Relaxed structures from a DFT study of interstitial O near the interface of amorphous Al2O3 on amorphous In3GaZn2O8

They can include metastable forms and reference structures, such as a clean host or a free molecule. Learned potentials proposed many of the starting structures, and made any amorphous part.

A periodic cell (Al52Ga10In30O159Zn20, charge -1, net moment 1 μB), relaxed in r2SCAN:
271
Lattice="11 0 0 0 11 0 0 0 26.1985" pbc="T T T"
O 7.699 9.672 0.188
O 0.314 10.046 0.16
In 8.163 3.516 0.42
In 2.748 3.846 0.64
Zn 3.571 0.342 0.759
O 5.663 7.514 0.761
O 6.031 3.064 1.055
Ga 5.914 5.654 1.091
In 3.513 7.528 1.117
In 9.446 9.019 1.074
Zn 7.512 0.444 1.156
O 9.527 4.835 1.23
O 4.107 5.387 1.229
O 1.325 7.773 1.165
Zn 10.839 2.071 1.523
In 0.253 5.995 1.503
O 8.916 1.981 1.665
O 3.277 9.684 1.74
O 3.275 2.051 1.857
Zn 1.329 9.707 1.979
O 5.969 0.139 2.418
O 1.956 4.841 2.369
O 9.515 7.406 2.383
O 0.819 0.57 2.586
O 8.855 10.413 2.611
In 5.314 2.116 2.747
O 0.827 3.096 2.771
Zn 8.605 5.64 2.76
O 6.701 5.729 2.765
O 3.883 7.247 3.199
Zn 3.803 5.113 3.31
Ga 2.174 1.7 3.412
Zn 8.904 2.687 3.515
In 4.23 9.503 3.599
Ga 10.293 10.961 3.63
O 0.209 9.323 3.707
O 0.507 6.487 3.786
O 7.161 2.003 3.961
O 4.693 3.581 4.107
O 9.439 4.433 4.124
O 3.507 0.456 4.206
Ga 10.149 7.712 4.176
In 7.204 10.698 4.19
Zn 2.283 7.122 4.344
O 6.081 8.93 4.256
In 0.656 4.402 4.441
O 10.048 1.464 4.607
In 6.354 6.879 4.559
O 2.613 5.351 5.04
O 8.504 7.159 5.028
O 1.853 2.549 5.068
O 2.933 8.741 5.258
Zn 1.152 9.457 5.435
In 6.28 2.95 5.577
O 8.834 10.183 5.565
O 6.819 5.026 5.712
O 6.297 0.491 5.989
Zn 4.265 0.559 5.99
O 10.8 8.11 6.012
In 8.926 4.987 6.122
In 3.123 3.9 6.299
O 5.198 6.99 6.342
O 0.068 4.805 6.445
In 9.142 1.08 6.474
Zn 1.211 1.542 6.603
O 4.54 2.418 6.631
O 8.098 2.964 6.765
In 8.828 8.415 6.863
O 1.184 10.627 6.917
Zn 0.366 6.56 7.105
In 3.881 8.293 7.148
Zn 5.847 5.505 7.361
O 10.617 1.936 7.566
O 4.262 10.352 7.619
O 9.298 6.443 7.692
O 2.132 2.809 7.837
O 1.781 7.752 7.92
In 6.395 10.779 7.996
O 4.17 4.729 8.142
O 7.161 8.778 8.052
Ga 0.913 9.447 8.262
O 8.335 0.556 8.373
In 4.02 2.538 8.738
O 5.947 1.71 8.941
In 7.776 2.772 8.866
O 10.157 9.184 8.863
O 6.822 4.813 8.953
In 0.373 3.046 9.11
Zn 8.617 5.604 9.292
O 4.365 8.065 9.28
O 9.439 3.858 9.73
Zn 2.292 7.49 9.844
O 1.793 9.664 9.885
In 3.927 10.127 9.88
In 6.559 8.202 9.978
In 9.289 0.059 10.136
O 3.245 1.094 10.05
In 4.84 5.187 10.099
O 6.046 10.248 10.236
O 10.831 1.377 10.431
O 1.811 3.744 10.441
Ga 10.156 8.053 10.39
O 8.5 7.206 10.456
Zn 1.47 0.454 10.687
O 0.532 6.909 10.664
O 4.642 3.236 10.76
Zn 5.975 1.588 10.937
O 7.968 1.651 10.882
O 3.208 6.3 11.088
O 6.024 6.492 11.189
Ga 2.998 2.74 11.579
O 9.847 9.525 11.555
In 9.266 2.921 11.854
In 1.427 5.303 11.885
O 3.732 9.533 12.023
Zn 7.885 6.359 12.169
O 2.099 1.286 12.349
In 4.489 7.481 12.31
O 10.827 4.021 12.482
O 7.979 4.51 12.637
O 5.303 1.232 12.704
O 6.258 8.583 12.668
Zn 5.517 10.35 12.778
O 2.897 4.066 12.872
O 10.019 1.393 13.324
Ga 9.919 8.96 13.319
O 8.705 7.549 13.525
Ga 0.837 1.438 13.629
In 2.449 9.467 13.642
O 0.621 8.369 13.742
O 3.393 7.526 14.01
O 0.922 5.651 14.071
Ga 5.892 2.04 14.215
Al 10.959 4.215 14.209
O 5.679 3.888 14.264
Al 7.521 4.195 14.308
Zn 3.842 4.472 14.384
O 7.7 2.4 14.495
In 7.135 8.521 14.577
O 1.304 10.935 14.584
O 6.348 10.462 14.675
O 0.933 2.868 14.771
O 9.397 9.913 14.839
Al 0.753 7.095 14.97
O 9.457 4.467 15.133
In 9.157 1.073 15.229
O 7.28 5.688 15.369
O 3.082 9.395 15.713
Al 3.642 7.642 15.849
O 5.244 1.572 15.942
O 4.041 5.772 15.9
O 10.214 7.255 15.881
O 5.62 7.68 15.928
Al 8.957 5.993 15.985
O 1.926 6.913 16.242
Al 6.149 0.068 16.296
O 3.006 3.535 16.294
Al 9.765 8.958 16.328
Al 1.833 10.525 16.267
Al 5.758 5.851 16.391
Al 1.233 2.649 16.539
O 8.079 8.436 16.626
O 10.393 2.063 16.721
Al 2.364 5.205 16.688
O 7.837 0.39 16.794
O 2.073 1.143 16.87
O 0.293 9.726 16.927
Al 4.533 2.874 16.96
O 0.638 4.348 17.014
O 5.722 4.188 17.233
Al 9.772 3.623 17.344
O 5.498 9.847 17.387
Al 6.527 8.272 17.483
O 8.877 5.205 17.575
O 8.033 2.915 17.798
O 3.861 7.755 17.86
O 6.594 6.418 17.969
Al 7.249 4.476 18.128
O 2.593 10.262 18.204
Al 7.912 1.262 18.328
Al 4.085 9.411 18.332
O 2.537 5.316 18.445
O 4.189 2.049 18.457
Al 2.526 1.146 18.705
Al 0.835 9.64 18.661
O 1.424 2.61 18.754
Al 2.694 6.979 18.937
O 6.457 0.653 19.135
Al 1.087 4.401 19.081
O 1.317 8.023 19.15
O 10.195 3.53 19.156
O 6.806 8.569 19.234
O 10.139 9.122 19.24
O 9.323 0.919 19.343
O 0.027 5.792 19.434
O 0.798 0.249 19.511
Al 10.876 1.888 19.503
Al 7.193 6.841 19.697
O 7.483 4.78 19.881
Al 9.417 5.074 19.93
Al 10.649 7.472 19.902
Al 5.063 1.598 19.964
O 8.906 6.851 20.031
O 4.508 9.396 20.12
Al 9.462 10.386 20.229
Al 6.359 10.033 20.265
O 3.306 0.934 20.404
O 3.399 6.812 20.542
O 1.808 4.339 20.906
O 5.909 6.433 20.877
O 5.896 2.884 20.966
O 7.955 10.254 21.034
O 0.443 1.938 21.235
O 5.543 0.409 21.341
Al 4.797 7.808 21.282
Al 0.977 0.224 21.424
Al 6.113 4.686 21.358
O 2.077 9.82 21.502
Al 3.775 10.532 21.45
O 9.815 4.669 21.611
Al 2.915 5.526 21.644
O 0.138 7.458 21.613
O 10.429 10.434 21.671
O 6.145 8.831 21.925
Al 1.337 3.124 22.107
O 4.349 4.632 22.211
Al 6.514 1.698 22.287
Al 1.694 8.17 22.382
Al 0.071 5.776 22.518
O 3.613 8.235 22.601
Al 7.533 9.605 22.623
O 8.165 2.347 22.653
O 1.845 6.307 22.811
O 7.136 4.91 22.898
O 2.751 2.47 23.017
Al 8.801 4.174 22.992
O 3.948 10.928 23.241
O 1.032 0.446 23.362
O 0.569 4.046 23.358
O 8.982 8.926 23.382
Al 10.436 10.012 23.357
O 6.991 0.109 23.488
Al 4.161 3.434 23.509
O 5.574 2.38 23.656
O 9.724 5.923 23.716
O 0.734 8.837 23.836
Al 2.651 0.895 23.869
Al 8.56 1.564 24.221
O 4.962 6.408 24.231
Al 4.134 7.904 24.239
Al 6.569 5.87 24.318
Al 5.387 10.819 24.296
Al 9.219 7.439 24.371
O 9.818 0.328 24.462
O 9.293 3.404 24.606
O 7.515 7.311 24.806
O 5.377 9.126 24.75
Al 0.037 3.784 25.015
Al 0.496 0.554 25.291
O 4.071 3.394 25.276
O 2.792 8.07 25.352
O 2.291 0.623 25.528
O 7.434 1.787 25.558
Al 5.634 2.393 25.603
Al 0.996 8.418 25.611
O 5.05 0.717 25.749
O 0.278 2.22 25.849
O 6.826 4.96 25.803
O 10.263 7.726 25.751
Al 6.591 8.453 25.841
O 1.036 4.827 26.013

A periodic cell (Al52Ga10In30O159Zn20, charge -2), relaxed in r2SCAN:
271
Lattice="11 0 0 0 11 0 0 0 26.1985" pbc="T T T"
O 0.281 10.151 0.131
O 7.431 9.569 0.335
In 8.323 3.423 0.394
O 5.433 7.275 0.714
Zn 3.593 0.356 0.774
In 2.851 3.875 0.795
O 9.541 5.07 0.99
Zn 6.874 0.329 1.092
O 6.389 2.333 1.069
In 9.339 9.119 1.102
Ga 5.952 5.565 1.246
In 3.316 7.607 1.191
O 1.086 7.915 1.155
Zn 0.107 2.365 1.523
In 0.483 5.852 1.464
O 9.235 2.189 1.741
O 2.619 5.744 1.736
O 4.739 4.339 1.813
O 3.215 9.711 1.783
Zn 1.25 9.804 1.946
O 3.311 1.967 1.976
O 1.071 3.762 2.393
O 9.343 7.632 2.519
O 0.837 0.758 2.565
Zn 8.765 5.752 2.633
O 8.777 10.571 2.597
O 5.668 0.122 2.694
In 5.317 2.371 2.799
O 6.866 5.835 2.811
O 4.073 7.326 3.249
Zn 3.903 5.21 3.369
Ga 10.276 0.133 3.51
Ga 2.289 1.533 3.499
Zn 8.868 2.756 3.527
In 4.321 9.521 3.614
O 0.545 6.535 3.677
O 0.205 9.493 3.702
O 7.143 2.046 3.972
O 9.476 4.504 4.057
Ga 10.202 7.799 4.168
In 7.224 10.746 4.222
Zn 2.336 7.138 4.276
O 3.271 0.249 4.44
O 4.663 3.566 4.415
In 0.637 4.411 4.373
O 6.157 8.963 4.397
O 10.031 1.529 4.633
In 6.451 6.917 4.601
O 1.77 2.566 4.949
O 2.595 5.32 4.912
O 8.577 7.151 5.133
O 2.966 8.663 5.297
Zn 1.259 9.559 5.361
O 8.814 10.195 5.644
In 6.316 2.86 5.708
O 6.867 4.985 5.728
O 6.315 0.532 6.038
O 10.885 8.164 5.979
Zn 4.261 0.476 6.076
In 3.212 3.843 6.147
In 8.956 5.057 6.075
O 0.075 4.829 6.381
O 5.265 6.967 6.377
In 9.178 1.073 6.501
Zn 1.235 1.565 6.572
O 4.508 2.309 6.713
O 8.162 2.96 6.811
In 8.887 8.436 6.894
O 1.307 10.644 6.92
Zn 0.406 6.578 7.059
In 3.906 8.23 7.164
Zn 5.902 5.467 7.361
O 10.674 1.835 7.624
O 9.391 6.47 7.731
O 4.321 10.278 7.67
O 2.121 2.901 7.756
O 1.807 7.732 7.942
In 6.428 10.78 8.034
O 4.211 4.717 8.117
O 7.22 8.796 8.117
Ga 0.955 9.445 8.225
O 8.351 0.574 8.415
In 3.985 2.573 8.741
In 7.793 2.774 8.895
O 10.2 9.195 8.856
O 5.949 1.724 8.963
O 6.861 4.813 8.982
In 0.396 3.056 9.087
Zn 8.66 5.607 9.282
O 4.39 8.029 9.321
O 9.476 3.859 9.739
Zn 2.297 7.485 9.861
O 1.806 9.664 9.876
In 3.933 10.123 9.875
O 3.231 1.104 10.034
In 6.574 8.199 10.008
In 4.857 5.203 10.076
In 9.314 0.068 10.154
O 6.039 10.248 10.295
O 1.821 3.731 10.439
Ga 10.173 8.051 10.371
O 10.836 1.405 10.475
O 8.521 7.199 10.472
Zn 1.466 0.449 10.675
O 0.546 6.915 10.697
O 4.639 3.256 10.766
Zn 5.977 1.629 10.942
O 7.975 1.658 10.912
O 3.213 6.28 11.099
O 6.038 6.473 11.215
Ga 3.005 2.723 11.577
O 9.859 9.518 11.553
In 9.305 2.916 11.847
In 1.436 5.292 11.892
O 3.732 9.525 12.018
Zn 7.902 6.337 12.171
In 4.492 7.475 12.304
O 2.11 1.265 12.351
O 10.834 4.036 12.51
O 5.294 1.234 12.699
O 8.006 4.496 12.659
O 6.265 8.58 12.663
Zn 5.541 10.354 12.708
O 2.88 4.035 12.883
O 10.028 1.388 13.329
Ga 9.922 8.944 13.313
O 8.705 7.538 13.534
Ga 0.847 1.431 13.627
In 2.453 9.466 13.635
O 0.622 8.36 13.745
O 3.392 7.528 14.003
O 0.943 5.638 14.107
Ga 5.897 2.013 14.217
Al 10.97 4.209 14.239
O 5.678 3.866 14.259
Al 7.51 4.175 14.312
Zn 3.841 4.445 14.38
O 7.7 2.387 14.512
In 7.137 8.537 14.567
O 1.296 10.921 14.58
O 6.358 10.48 14.662
O 0.936 2.849 14.78
O 9.39 9.899 14.833
Al 0.752 7.094 14.979
In 9.166 1.061 15.229
O 9.476 4.448 15.19
O 7.282 5.663 15.375
O 3.083 9.395 15.71
Al 3.642 7.64 15.837
O 5.244 1.563 15.946
O 4.035 5.766 15.88
O 10.214 7.251 15.891
O 5.62 7.67 15.907
Al 8.949 5.997 16.001
O 1.929 6.923 16.247
Al 6.158 0.064 16.294
O 3.005 3.529 16.283
Al 9.757 8.955 16.33
Al 1.828 10.519 16.262
Al 5.749 5.839 16.379
Al 1.231 2.64 16.552
O 8.072 8.418 16.621
O 10.391 2.052 16.723
Al 2.357 5.202 16.663
O 7.848 0.376 16.794
O 2.079 1.135 16.859
O 0.283 9.73 16.922
Al 4.524 2.864 16.955
O 0.637 4.351 16.992
O 5.709 4.178 17.226
Al 9.766 3.63 17.305
O 5.491 9.838 17.367
Al 6.511 8.257 17.469
O 8.873 5.214 17.596
O 8.027 2.918 17.773
O 3.858 7.753 17.838
O 6.574 6.406 17.955
Al 7.234 4.471 18.124
O 2.579 10.262 18.198
Al 7.91 1.268 18.319
Al 4.071 9.41 18.308
O 2.533 5.316 18.416
O 4.173 2.045 18.451
Al 2.512 1.143 18.704
O 1.412 2.608 18.717
Al 0.823 9.653 18.662
Al 2.675 6.98 18.903
O 6.442 0.661 19.102
O 10.195 3.537 19.128
Al 1.087 4.404 19.063
O 1.303 8.03 19.129
O 6.769 8.553 19.217
O 10.127 9.138 19.23
O 9.312 0.933 19.347
O 0.033 5.803 19.42
O 0.783 0.252 19.52
Al 10.869 1.895 19.497
Al 7.168 6.826 19.69
O 7.468 4.785 19.872
Al 9.406 5.088 19.872
Al 10.633 7.484 19.882
Al 5.053 1.614 19.957
O 8.891 6.864 19.978
O 4.47 9.404 20.093
Al 6.327 10.034 20.225
Al 9.457 10.399 20.228
O 3.274 0.961 20.407
O 3.388 6.807 20.502
O 1.845 4.32 20.848
O 5.892 6.422 20.88
O 5.878 2.885 20.96
O 7.932 10.231 20.993
O 0.445 1.956 21.221
O 5.517 0.407 21.296
Al 4.758 7.795 21.262
Al 6.076 4.675 21.378
Al 3.758 10.552 21.426
Al 0.964 0.234 21.476
O 2.071 9.815 21.498
O 9.783 4.72 21.565
Al 2.904 5.529 21.616
O 0.098 7.497 21.597
O 10.408 10.431 21.688
O 6.087 8.823 21.878
Al 1.385 3.127 22.074
O 4.335 4.649 22.218
Al 6.496 1.668 22.305
Al 1.669 8.186 22.375
O 8.171 2.337 22.549
Al 0.04 5.805 22.487
O 3.594 8.156 22.621
Al 7.464 9.588 22.568
O 1.813 6.325 22.755
Al 8.787 4.223 22.941
O 7.093 4.886 22.942
O 2.785 2.552 23.06
O 3.939 10.912 23.222
O 1.11 0.542 23.329
O 0.592 4.101 23.261
Al 10.307 9.9 23.342
O 6.879 0.028 23.429
O 8.85 8.848 23.354
O 5.55 2.394 23.634
Al 4.179 3.509 23.6
O 9.692 5.947 23.686
O 0.691 8.87 23.814
Al 2.712 0.96 23.871
Al 8.751 1.681 24.102
O 4.856 6.226 24.317
Al 4.02 7.739 24.275
Al 5.348 10.654 24.27
O 9.839 0.307 24.353
Al 6.482 5.709 24.44
Al 9.087 7.394 24.398
O 9.393 3.432 24.477
O 5.278 8.97 24.761
Al 0.136 3.778 24.925
O 7.418 7.164 24.911
Al 0.525 0.572 25.218
O 7.546 1.869 25.304
O 4.169 3.336 25.385
O 2.671 8.025 25.358
O 2.342 0.653 25.523
Al 5.768 2.296 25.535
Al 0.872 8.485 25.619
O 5.154 0.583 25.741
O 10.098 7.917 25.696
O 0.26 2.219 25.761
O 6.739 4.735 25.912
O 1.175 4.754 25.911
Al 6.439 8.292 25.903

A periodic cell (Al52Ga10In30O159Zn20), relaxed in r2SCAN:
271
Lattice="11 0 0 0 11 0 0 0 26.1985" pbc="T T T"
O 7.659 9.616 0.231
O 0.346 10.066 0.192
In 8.208 3.532 0.361
In 2.701 3.767 0.504
O 5.624 7.353 0.72
Zn 3.607 0.32 0.77
Zn 7.5 0.438 1.131
O 5.977 3.161 1.065
Ga 5.817 5.445 1.07
In 3.519 7.513 1.124
In 9.446 9.053 1.088
O 9.479 4.871 1.246
O 1.345 7.761 1.186
O 3.959 5.302 1.307
In 0.169 6.051 1.432
Zn 10.854 2.055 1.56
O 8.937 2.034 1.659
O 3.267 9.679 1.766
O 3.252 2.031 1.877
Zn 1.318 9.756 1.998
O 1.713 4.447 2.284
O 5.962 0.165 2.382
O 9.479 7.416 2.381
O 8.853 10.464 2.593
O 0.799 0.65 2.659
In 5.31 2.131 2.735
O 0.873 3.316 2.733
O 6.625 5.656 2.751
Zn 8.536 5.65 2.769
O 3.882 7.203 3.209
Zn 3.833 5.078 3.329
Ga 2.244 1.626 3.463
Zn 8.858 2.718 3.499
In 4.2 9.452 3.628
O 0.504 6.42 3.714
O 0.203 9.327 3.679
Ga 10.235 10.947 3.73
O 7.132 2.015 3.947
O 4.642 3.531 4.146
Ga 10.153 7.672 4.147
O 3.528 0.414 4.241
O 9.4 4.451 4.155
O 6.082 8.926 4.224
In 7.184 10.709 4.156
Zn 2.258 7.082 4.334
In 6.319 6.865 4.53
O 10.032 1.539 4.594
In 0.556 4.385 4.583
O 1.806 2.53 5.038
O 2.558 5.274 4.954
O 8.477 7.152 5.005
O 2.901 8.696 5.247
Zn 1.13 9.428 5.43
O 8.915 10.225 5.462
In 6.279 2.927 5.596
O 6.775 5.017 5.692
Zn 4.292 0.529 6.017
O 6.341 0.484 5.988
O 10.787 8.064 5.959
In 8.861 5.022 6.153
In 3.152 3.872 6.256
O 5.136 6.965 6.294
In 9.131 1.117 6.465
O 0.009 4.813 6.544
Zn 1.222 1.522 6.618
O 4.543 2.384 6.639
O 8.084 2.987 6.776
In 8.825 8.44 6.819
O 1.181 10.61 6.896
In 3.863 8.282 7.15
Zn 0.315 6.581 7.184
Zn 5.822 5.516 7.348
O 10.622 1.939 7.555
O 4.269 10.333 7.606
O 9.261 6.483 7.697
O 2.131 2.82 7.802
O 1.757 7.764 7.916
O 7.147 8.775 7.984
In 6.396 10.784 8.013
O 4.154 4.724 8.113
Ga 0.913 9.469 8.275
O 8.339 0.558 8.354
In 4.003 2.546 8.741
O 10.15 9.192 8.837
O 5.941 1.718 8.946
In 7.762 2.788 8.877
O 6.808 4.835 8.931
In 0.367 3.07 9.093
Zn 8.607 5.615 9.304
O 4.361 8.055 9.255
O 9.431 3.873 9.715
Zn 2.274 7.511 9.849
In 6.559 8.183 9.926
O 1.796 9.667 9.891
In 3.937 10.12 9.891
O 3.248 1.08 10.023
In 9.29 0.078 10.13
In 4.812 5.207 10.082
O 6.062 10.222 10.199
O 10.838 1.39 10.406
O 1.819 3.766 10.415
O 8.487 7.226 10.443
Ga 10.143 8.071 10.379
O 0.51 6.91 10.63
Zn 1.478 0.476 10.679
O 4.628 3.253 10.75
Zn 5.966 1.62 10.945
O 7.965 1.667 10.868
O 3.198 6.324 11.08
O 6.014 6.503 11.165
O 9.852 9.542 11.54
Ga 2.987 2.778 11.586
In 9.257 2.933 11.859
In 1.418 5.327 11.872
O 3.744 9.539 12.021
Zn 7.873 6.388 12.169
O 2.104 1.315 12.337
In 4.497 7.484 12.315
O 10.841 4.014 12.456
O 7.972 4.53 12.613
O 5.315 1.232 12.702
O 6.26 8.578 12.683
Zn 5.526 10.35 12.803
O 2.901 4.107 12.866
O 10.023 1.4 13.313
Ga 9.926 8.98 13.312
O 8.715 7.569 13.512
Ga 0.841 1.45 13.621
In 2.459 9.474 13.646
O 0.628 8.386 13.733
O 0.908 5.672 14.041
O 3.398 7.533 14.013
Ga 5.899 2.056 14.211
Al 10.96 4.227 14.183
O 5.686 3.903 14.252
Al 7.533 4.215 14.294
Zn 3.852 4.495 14.382
O 7.709 2.416 14.474
In 7.146 8.522 14.586
O 1.321 10.954 14.58
O 6.358 10.466 14.678
O 0.937 2.886 14.758
O 9.41 9.929 14.835
Al 0.757 7.106 14.96
O 9.452 4.488 15.079
In 9.156 1.085 15.223
O 7.286 5.708 15.36
O 3.083 9.402 15.717
O 5.253 1.584 15.935
O 4.052 5.782 15.907
O 10.217 7.265 15.872
Al 3.647 7.65 15.855
O 5.626 7.694 15.939
Al 8.971 5.99 15.969
O 1.929 6.911 16.233
Al 6.154 0.077 16.296
O 3.012 3.543 16.291
Al 9.773 8.969 16.323
Al 1.837 10.537 16.268
Al 5.771 5.866 16.394
Al 1.237 2.658 16.522
O 8.087 8.463 16.63
O 10.397 2.072 16.711
Al 2.375 5.212 16.695
O 7.839 0.405 16.794
O 2.073 1.154 16.877
O 0.299 9.734 16.933
Al 4.544 2.886 16.955
O 0.647 4.344 17.032
O 5.738 4.198 17.229
Al 9.783 3.614 17.375
O 5.505 9.861 17.396
Al 6.539 8.289 17.489
O 8.891 5.197 17.555
O 8.044 2.914 17.819
O 3.865 7.767 17.866
O 6.614 6.429 17.972
Al 7.265 4.482 18.123
O 2.601 10.273 18.214
Al 7.924 1.258 18.336
Al 4.094 9.421 18.344
O 4.205 2.054 18.452
O 2.549 5.323 18.451
Al 2.543 1.153 18.706
Al 0.843 9.642 18.667
O 1.435 2.607 18.785
Al 2.708 6.985 18.945
Al 1.103 4.401 19.085
O 6.473 0.646 19.155
O 10.203 3.527 19.178
O 1.329 8.026 19.162
O 6.826 8.582 19.243
O 10.153 9.122 19.259
O 9.333 0.917 19.359
O 0.802 0.242 19.536
Al 10.889 1.885 19.523
O 0.04 5.788 19.453
Al 7.213 6.853 19.694
O 7.497 4.784 19.881
Al 10.665 7.473 19.914
Al 5.075 1.594 19.957
Al 9.432 5.074 19.954
O 8.922 6.85 20.046
O 4.529 9.401 20.137
Al 9.478 10.385 20.247
Al 6.379 10.039 20.277
O 3.34 0.928 20.403
O 3.417 6.821 20.55
O 1.827 4.338 20.91
O 5.931 6.447 20.877
O 5.912 2.89 20.951
O 7.972 10.248 21.059
O 0.45 1.93 21.259
Al 6.138 4.697 21.33
Al 4.814 7.812 21.295
Al 0.976 0.218 21.436
O 5.571 0.415 21.368
O 2.09 9.837 21.534
Al 3.793 10.531 21.466
O 9.824 4.664 21.636
Al 2.931 5.529 21.64
O 0.154 7.46 21.628
O 10.431 10.433 21.705
O 6.155 8.834 21.964
Al 1.362 3.119 22.102
O 4.37 4.626 22.184
Al 6.52 1.723 22.257
Al 1.709 8.168 22.395
Al 0.093 5.775 22.533
O 3.622 8.252 22.608
Al 7.561 9.586 22.641
O 8.176 2.311 22.669
O 1.869 6.306 22.817
O 7.161 4.893 22.873
O 2.774 2.443 23.003
Al 8.805 4.119 22.99
O 3.979 10.919 23.267
O 1.032 0.439 23.409
O 0.602 4.036 23.357
O 9.002 8.919 23.425
Al 10.461 10.009 23.391
Al 4.186 3.416 23.458
O 7.052 0.096 23.551
O 5.606 2.38 23.65
O 9.784 5.923 23.759
Al 2.669 0.879 23.878
O 0.749 8.828 23.863
Al 8.469 1.425 24.211
O 4.981 6.415 24.177
Al 4.146 7.906 24.241
Al 6.577 5.854 24.283
Al 5.413 10.806 24.33
Al 9.244 7.427 24.403
O 9.825 0.318 24.518
O 9.302 3.41 24.618
O 7.54 7.263 24.833
O 5.385 9.115 24.801
Al 0.03 3.816 24.995
O 4.09 3.418 25.229
Al 0.517 0.587 25.308
O 2.811 8.068 25.368
O 2.318 0.657 25.55
O 7.428 1.779 25.601
Al 5.648 2.435 25.59
Al 1.022 8.424 25.631
O 6.767 4.87 25.728
O 5.064 0.751 25.758
O 10.281 7.73 25.799
O 0.345 2.274 25.892
Al 6.579 8.368 25.875
O 1.019 4.892 25.974
